Calculated properties

Crystal	Space group	System	Functional	Remark	Result
initially bare Mo(211), after adsorbing 16.5 S per nm²	-	0.97 nm² cell	r2SCAN+rVV10	a rebuilt layer, which a real surface needn't reach; r2SCAN+rVV10's magnetism here may be an artefact	Bader charge before modification (mean), lifted surface Mo bonded to 4 added S -0.16 e; mean Bader charge on the modified surface, lifted Mo bonded to 4 added S 1.03 e; initial (pre-modification) average length of the surviving Mo–Mo back bonds of a lifted surface Mo that gains 4 S from the added atoms 2.679 angstrom; mean length after the modification step of the back bonds to molybdenum that remain intact, at a lifted surface molybdenum atom bonded to 4 of the added sulfur atoms 2.702 angstrom
α-cristobalite SiO2(101) with 4.9 Q³ silanols/nm²	-	Si atom (in C5H14OSbSiTe; bonded to 3 C and Te) of the adsorbed product of the step O-Sb(OEt)2* + Te(SiMe3)2 → O-Sb(OEt)(Te(SiMe3))* + SiMe3(OEt) (earlier: Sb(OEt)3 binds at O-H and loses OEt as EtOH), coverage 0.61 × 10¹⁴ cm⁻²	r2SCAN on r2SCAN+rVV10 geometries	the product may have lower forms	net Bader charge of the silicon atom in the ground state 2.50 e
MoP	P-6m2	Au-on-P substitution, Δμ_i ≤ 0 and vacancy E_f ≥ 0 as the only bounds on the rich limits, no limits from other compounds	r2SCAN	not checked against measurements	defect formation energy of dissolved Au, Mo-rich chemical potentials, bulk Au reference 2.21 eV; defect formation energy of dissolved Au, P-rich chemical potentials, bulk Au reference 3.63 eV
NiSi	Pnma	random substitution of silicon by fluorine, Si-site fraction 12%, overall site fraction 6.2/100	PBEsol	many defects may have changed form on relaxing; a cell changed shape, which a film might not allow	shortest F–F distance 2.50 angstrom; smallest separation between any fluorine atom and its nearest silicon neighbour 2.43 angstrom; smallest separation between any fluorine atom and its nearest nickel neighbour 1.91 angstrom; shortest Si–Si distance 2.48 angstrom; smallest separation between any silicon atom and its nearest nickel neighbour 2.15 angstrom; shortest Ni–Ni distance 2.46 angstrom
the reaction Ni(CH2CHCH2)(Cp)* → Ni(CH2CCH2)(Cp)* + H* on Ni-terminated δ-Ni2Si(100) (axes b < a < c) precovered with 1.9 CH2CHCH2 per nm²	-	1.05 nm² cell	harmonic transition-state theory on r2SCAN+rVV10//rev-vdW-DF2	the same calculation in rev-vdW-DF2 missed its lab check on clean surfaces' barriers; the layer rearranges into a higher form than its reference, and a lower one may exist; an adsorbate's ring lies on the surface, and has nearly left its metal; close to its periodic image, so may depend on the cell's size; DFT didn't follow the whole path; may be too fast, as any rise to the separated fragments isn't counted	log10 of the rate constant of the forward reaction in s⁻¹ at 200 °C 1.6; log10 of the rate constant of the forward reaction in s⁻¹ at 300 °C 3.6; log10 of the rate constant of the forward reaction in s⁻¹ at 400 °C 5.1
corundum (Al2O3)	-	Rh in an interstitial position, charge 0, spin 1/2, about C1 symmetry, nucleus: O with 4 Al at 1.91 to 2.06 Å and 1 Rh at 2.26 Å, 2.26 Å from the atom with the most spin	DD-PBE0 on HSE06 geometries	-	¹⁷O A_iso -58.2 MHz; anisotropic ¹⁷O hyperfine coupling constant b (A∥ = a + 2b) -8.87 MHz; ¹⁷O quadrupole coupling constant 2.14 MHz; net spin within the atom's Voronoi cell 0.056 electrons
HfZrO4	Pc	La on Zr's site next to a vacancy of O, polar orthorhombic phase, Hf and Zr in alternate (001) planes, charge 0, spin 1/2, on the O site with 1 Hf and 2 Zr at a mean 2.11 Å, about C1 symmetry, nucleus: O with 2 Hf at 2.05 to 2.13 Å and 1 Zr at 2.17 Å, 2.13 Å from the atom with the most spin	HSE06	-	¹⁷O A_iso -7.42 MHz; anisotropic ¹⁷O hyperfine coupling constant b (A∥ = a + 2b) -1.68 MHz; ¹⁷O quadrupole coupling constant 2.34 MHz; η_Q 0.56; net spin within the atom's Voronoi cell 0.034 electrons; PAW-sphere s spin population of the atom 0.001 electrons
(110) face of rutile GeO2 without adsorbates	-	reaction Ge* + TiCl4(g) → [1 Ti in Ge's place]* + GeCl4(g) at a top Ge atom (originally bonded to 5 O), 1.43 nm² supercell	HSE06-D3(BJ)//r2SCAN+rVV10	not checked against measurements; sensitive to the slab's thickness	ΔE_rxn of the conversion -0.84 eV
m-HfO2	-	complex formed by a La-on-Hf substitution and a Nb-on-Hf substitution, charge 0, atom: O with 1 Nb at 1.95 Å and 2 Hf at 2.13 to 2.18 Å, 1.9 Å from the defect	HSE06 ΔSCF on r2SCAN geometries	such values missed their lab check	O 1s XPS chemical shift vs. the equivalent site in the defect-free crystal 0.44 eV; O 1s core-level shift with respect to the site-averaged pristine bulk value 0.18 eV
NTa2	P-31m	B bound to the N vacancy, the lowest of the inequivalent N sites, B coordinated by 6 Ta, vacancy formation included, B referenced to α-rhombohedral B, removed N to the pure element	PBEsol on rescaled r2SCAN geometries	not checked against measurements	heat of solution without zero-point correction 1.56 eV
gaseous YCl3(PH3)	-	name: trichloro(phosphine)yttrium	binary-encounter-Bethe (BEB) theory on G0W0 levels//ωB97X-D3(BJ)	not checked against measurements	total electron impact ionisation cross-section at 100 eV 18.6 Å²; total electron impact ionisation cross-section at 200 eV 14.2 Å²; total electron impact ionisation cross-section at 500 eV 8.03 Å²; total electron impact ionisation cross-section at 1000 eV 4.79 Å²
reaction CuCl* + Al* → AlCl* + Cu* on Al/Cu-terminated θ-CuAl2(101)	-	-	r2SCAN+rVV10//rev-vdW-DF2	this method puts whole depositions too far uphill	reaction energy at infinite separation of the adsorbed species -0.05 eV
P on Si's site with added H near the interface of nitrided SiO2 on the polar faces of 4H-SiC	-	3.3 Å into the 4H-SiC from interface 1, the Si face, (0001), of 4H-SiC against nitrided SiO2	HISS	one site in one model; the passivant doesn't stay bonded at the defect; the same calculation in HSE06 missed its lab check	position of the +1/0 charge transition level relative to the valence-band maximum of 4H-SiC 1.85 eV
O/Cu(111) at a coverage of 6.1 atoms/nm²	-	recoil ejection of Cu from the surface, outward normal kick, Cu site with 9 Cu-Cu and 1 Cu-O bonds to the surface, 1.13 Å down from the uppermost atom, 0.66 nm² surface cell at 0 K	r2SCAN	-	⟨d(Cu-Cu)⟩ to the surface before the kick 2.53 angstrom; pre-recoil Cu–O bond distance between the kicked species and the surface 1.87 angstrom; q_Bader of the kicked Cu (before the kick) 0.29 e; average Bader charge on the bonded Cu neighbours prior to recoil 0.20 e; average Bader charge on the bonded O neighbours prior to recoil -0.93 e
uncovered Au(111) surface	-	reaction N2H4 → NHNH2* + H* (dissociative adsorption), 1.16 nm² supercell	rev-vdW-DF2//r2SCAN+rVV10	not checked against measurements	precursor-state adsorption energy before reaction (negative = bound) -0.74 eV; E_rxn (product vs. separated reactants) 0.69 eV; energy change from the separated reactants to the product, at the best site located 0.55 eV
GaAs (F-43m) with Sn replacing 3.12% of the As atoms (6.9×10²⁰ cm⁻³)	-	neutral dopants on a regular lattice, r2SCAN cell of the dopant-free crystal, SOC off	TASK on r2SCAN geometries	the same calculation in HSE06 missed its lab check	band-filling shift of the absorption edge for as many holes in the rigid bands of the dopant-free host 0.421 eV; hole optical mass from rigid-band filling of the pure host to the same carrier concentration 0.400 m_e; rigid-band unscreened plasma energy of the pristine host at equal hole density 1.54 eV